| compound | space group | system | method | remark | E$_{A}$ − E$_{V}$ [eV] | deepest defect level measured from the nearest band edge [eV] |
|---|---|---|---|---|---|---|
| ordered ZnIn$_{0.5}$Ga$_{0.5}$AlSnN$_{4}$ | Pc, no. 7 | zinc-on-gallium antisite defect | r2SCAN+rVV10, against HSE06's band edges | with a trapped carrier that spread in a larger cell | 0.50 | 0.50 |